DFT results

Calculations on tetragonal Cs2IrCl2F4 in No. 139 with r²SCAN+rVV10 yield a density of states effective mass for electrons of 9.4 m0, a N_c at 300 K of 7.2e+20 cm⁻³, an energy difference from the first conduction band to the next with the same spin of 2.13 eV, a spin splitting between the conduction band edges of 1.77 eV, an effective mass of a hole (m*_h) of 4.1 m0 and a hole DOS effective mass of 4.2 m0.
Calculations on tetragonal Sr2Ag2Au4Al in No. 139 with r2SCAN yield an Au–Al nearest-neighbor distance of 2.56 angstrom, an Ag–Al nearest-neighbor distance of 2.63 angstrom and a Sr–Au nearest-neighbor distance of 3.27 angstrom.
With r2SCAN, we obtain for tetragonal Y5MgCu4 in No. 123 a colour parameter L* of 75, a CIELAB a* of 0.00, a CIELAB yellow-blue coordinate b* of 8 and a C* (CIELAB color) of 8.
With r²SCAN+U, we obtain for monoclinic ZnInVF6 in No. 5 a net spin moment of 0.22 Bohr magnetons per atom.
Calculations on 99Ru Mössbauer spectroscopy of tetragonal Y4Ni3Ru in No. 123 with r2SCAN yield a Ru isomer shift δ (vs. Ru metal) of -0.10 mm/s, an eQV_zz(Ru) of 0.30 mm/s, a main component V_zz of the EFG tensor at Ru of 3.82 ×10²¹ V/m² and an asymmetry parameter η of the Ru EFG tensor of 0.00.
Calculations on tetragonal CuAs2O6 in No. 136 with r²SCAN+U yield an As–O nearest-neighbor distance of 1.83 angstrom and a Cu–O nearest-neighbor distance of 1.96 angstrom.
Calculations on monoclinic Rb2Tl2Se2S in No. 12 with r²SCAN+rVV10 yield a mean atoms-in-molecules (AIM) basin volume for Rb of 29.2 Å3, a mean atoms-in-molecules (AIM) basin volume for Tl of 30.9 Å3, a mean atoms-in-molecules (AIM) basin volume for Se of 39.4 Å3 and a mean atoms-in-molecules (AIM) basin volume for S of 33.6 Å3.
Calculations on orthorhombic ZrPtZn in No. 62 with r2SCAN yield a D(E_F) of 0.52 per eV per atom.
With r2SCAN, we obtain for tetragonal EuRhAl4Si2 in No. 123 a partial DOS of Eu 5d states at E_F per eV and Eu atom of 0.22, a partial DOS of Eu 4f states at E_F per eV and Eu atom of 0.37, a partial DOS of Rh 4d states at E_F per eV and Rh atom of 0.12, a partial DOS of Al 3p states at E_F per eV and Al atom of 0.21 and a partial DOS of Si 3p states at E_F per eV and Si atom of 0.17.
With r²SCAN+U+rVV10, we obtain for trigonal Rb3Hg2NiCl9 in No. 164 a mean atomic volume of 26.6 Å3/atom.
Calculations on tetragonal CsEu2Cl5 in No. 140 with r²SCAN+rVV10 yield an energy offset ΔE to the next same-spin valence band of 0.00 eV.
Calculations on monoclinic LiZnF4 in No. 14 with HSE06 yield a largest unsigned sphere-projected magnetic moment among zinc sites of 0.31 μB and a largest unsigned sphere-projected magnetic moment among fluorine sites of 0.21 μB.
With r²SCAN+rVV10, we obtain for rhombohedral Tl3Y3UTe8 in No. 166 a spontaneous magnetization of 0.043 T.
Calculations on spinel CuCo2Se4 in Fd-3m with r2SCAN yield a mean atomic volume of 17.6 Å3/atom.
With r²SCAN shifted to the HSE06 gap, we obtain for tetragonal AcNbO4 in No. 88 a direct absorption edge (α = 1 μm⁻¹) of 6.10 eV, a calculated absorption onset relative to the band gap of 0.05 eV, a direct absorption edge (α = 10 μm⁻¹) of 6.20 eV, a linear absorption coefficient (direct transitions, 589 nm) of 0.00 per μm and an ideal solar conversion efficiency of a 0.5 micron thick PV cell without phonon-assisted absorption of 0.0 %.
With r2SCAN, we obtain for B-Nb2O5 in C2/c an average partial charge on niobium by Bader partitioning of 2.88 e and an average partial charge on oxygen by Bader partitioning of -1.15 e.
With r2SCAN, we obtain for tetragonal LaPd4Ga2 in No. 136 a number of 4s electrons per gallium atom in filled states of 1.2, a centre of gravity of the occupied Ga 4s states with respect to the Fermi energy of -6.80 eV, a number of 4p electrons per gallium atom in filled states of 2.0 and a centre of gravity of the occupied Ga 4p states with respect to the Fermi energy of -3.11 eV.
With r2SCAN, we obtain for cubic CdZn3S4 in No. 215 a bulk modulus of 73 GPa.
Calculations on tetragonal BiAlO3 in No. 99 with r2SCAN yield a convex hull distance ΔE_hull of 54 meV/atom, a cohesive energy per atom of 5.14 eV atom⁻¹, a volumetric mass density of 7.98 g/cc and an energy of formation including the spin-orbit interaction of -2.165 eV atom⁻¹. When BiAlO3 (perovskite, R3c) is measured, the density is 8.201 g/cm³ (from unit-cell volume).
Calculations on triclinic C7H12N6 in No. 2 with r²SCAN+rVV10 shifted to the HSE06 gap yield a direct absorption edge (α = 1 μm⁻¹) of 3.58 eV, a calculated absorption onset relative to the band gap of 0.07 eV, a direct absorption edge (α = 10 μm⁻¹) of 3.76 eV, a linear absorption coefficient (direct transitions, 589 nm) of 0.00 per μm and an ideal solar conversion efficiency of a 0.5 micron thick PV cell without phonon-assisted absorption of 0.9 %.
Calculations on orthorhombic SrAuGa2Sn in No. 44 with r2SCAN yield a reflectivity at 450 nm of 56 %, a reflectivity at 550 nm of 54 %, a reflectivity at 633 nm of 58 % and a reflectivity at 650 nm of 59 %.
Calculations on monoclinic Na3BiPu2S6 in No. 12 with HSE06 yield a calculated bandgap energy of 2.83 eV.
Calculations on trigonal Rb3NaCu2F9 in No. 164 with HSE06 yield a calculated bandgap energy of 0.98 eV.
With r2SCAN, we obtain for rhombohedral Na4Np3VS8 in No. 166 a D(E_F) of 0.17 per eV per atom.
Calculations on hexagonal Lu5Rh3 in No. 193 with r2SCAN yield a net spin moment of 0.07 Bohr magnetons per atom.
Calculations on hexagonal CdTe with r²SCAN + SOC yield a spin splitting of the valence band of 0.00 meV, a conduction-band spin splitting Δ_c of 0.00 meV and a spin-splitting coefficient α_CB of 0.13 eV Å.
With r²SCAN+U, we obtain for orthorhombic FrMnVF6 in No. 74 a Weiss temperature θ_W of -18 K.
With r²SCAN+rVV10, we obtain for monoclinic SrTeSe2 in No. 6 a mean atomic volume of 29.3 Å3/atom.
Calculations on rhombohedral C18H48Ge4Si in No. 146 with r²SCAN+rVV10 yield an elastic stiffness constant C11 of 17.0 GPa, an elastic stiffness constant C12 of 6.7 GPa, an elastic stiffness constant C13 of 5.2 GPa, an elastic stiffness constant C33 of 23.3 GPa, an elastic stiffness constant C44 of 5.0 GPa and an elastic stiffness constant C14 of 1.1 GPa.
With r²SCAN+rVV10, we obtain for trigonal Cr4TiTe8 in No. 164 a net spin moment of 0.89 Bohr magnetons per atom.
Calculations on tetragonal Sr2NiPt4Sb3 in No. 115 with r2SCAN yield a mean atomic volume of 22.0 Å3/atom.
Calculations on U2AmO6 in P2 with r²SCAN+U yield a m_e* at 16° from the ab-plane normal of 4.7 m0, an effective electron mass in the b direction of 9.1 m0 and an effective mass m_n* for electrons 16° away from the a axis of 14 m0.